Computed values

Crystal & Space group & Functional & Remark & Result & experimental value \\
\hline
RuP$_4$ & P2$_1$/c, #14 & HSE06 & - & calculated electronic band gap 1.47 eV & RuP4 (r, CdP4 type, P21/c): band gap 0.38 eV (powder, 300 to 500 K, thermal gap, twice the resistivity activation energy, resistivity vs temperature) \\
(010) BeCaO$_2$ surface & P2$_1$2$_1$2$_1$, #19 & r²SCAN & - & ionization potential (IP) 5.26 eV & - \\
Lu3Pd4 & R-3 & r²SCAN & - & formation energy per atom -0.97 eV atom⁻¹ & - \\
TaScC$_2$ & R$\bar{3}$m, #166 & r²SCAN & - & bulk elastic modulus 244 GPa & - \\
Ir$_5$Y$_6$ & Immm, #71 & r2SCAN+rVV10 & - & rigidity modulus 49 GPa; Young's modulus 128 GPa & - \\
BeCu$_4$Nd & P$\bar{6}$m2, #187 & r²SCAN & - & r2SCAN Fermi-surface spread of the superconducting gap Δ$_k$, including any spin-orbit correction 42 %; intrinsic London penetration depth from r²SCAN, with any correction for spin-orbit coupling 46 nm; intrinsic coherence length ξ$_0$ (r²SCAN, SOC-corrected where applicable) 234 nm; product λ⟨ω²⟩ of EPC constant and mean square phonon frequency 223 meV²; r2SCAN logarithmically averaged phonon energy ħω_log, with the spin-orbit coupling correction if any 13.1 meV & - \\
BaO$_6$ & C2/c, #15 & r²SCAN & - & calculated electronic band gap 0.47 eV & - \\
TiMoTc2 & Fm-3m & phonons alone in r2SCAN, at 300 K & - & conduction-electron mean free path at 300 K calculated with r2SCAN plus any correction for spin-orbit interaction 21.9 nm; phonon-limited electrical resistivity at 300 K (r2SCAN, including any spin-orbit correction) 10.80 uOhm cm & - \\
MoZn$_3$N$_4$ & Pmn2$_1$, #31 & r²SCAN & - & BTE-calculated LTC along the a axis at 300 K using r2SCAN 30.34 W/m·K; component of the lattice thermal conductivity tensor along b at 300 K (DFT-r2SCAN, BTE) 28.97 W/m·K; κ$_L$,c(300 K) from DFT (r2SCAN) + phonon BTE 35.15 W/m·K; thermal-conductivity-weighted median phonon mean free path at 300 K from r2SCAN BTE calculations 220.6 nm; isotropic average of the lattice thermal conductivity tensor at 300 K without isotopic disorder (phonon Boltzmann equation, r2SCAN meta-GGA) 33.86 W/m·K; 4-phonon to total scattering rate ratio for heat-carrying modes (phonon BTE, r2SCAN, 300 K) 6.6 % & - \\
In$_3$Co$_2$Zr$_3$ & P$\bar{6}$2m, #189 & r2SCAN+DMFT at 600 K with a fixed double counting & - & daylight transmittance of a 10 nm film of the metal from dynamical mean-field theory 21 %; PM-phase bandgap E$_g$ in the DMFT calculation of optical spectra 0.0 eV; conductivity spectral weight from 0 to 0.5 eV in DMFT, normalised to its band-theory value 94 %; DMFT absorption coefficient at 5000 nm 25.7 per μm; reflectivity at 5000 nm (DMFT) 82 %; share of incident solar energy absorbed by a flat surface in DMFT 43.2 % & - \\
tetragonal SrSmCoO4 & #107 & r2SCAN+U, of the electrons alone, at long wavelengths & - & birefringence δ 0.018; index of refraction (n) 2.319 & - \\
ZnLiBO$_3$ & Cc, #9 & r2SCANh & without LO-TO splitting & highest optical phonon frequency at Γ 1337 cm-1 & - \\